Computed values

crystal & system & theory & Sc(3d) character of the hole left by vertical ionisation [%] & C(2p) character of the hole left by vertical ionisation [%] & portion of the vertically ionised orbital falling outside the shells occupied in the free atoms [%] & r$_{rms}$ of the orbital vacated on vertical ionisation [Å] \\
\hline
gaseous Sc(MeCp)2 & name: bis(methylcyclopentadienyl)scandium & ωB97M-V//ωB97X-D3(BJ) & 66 & 16 & 17 & 1.6 \\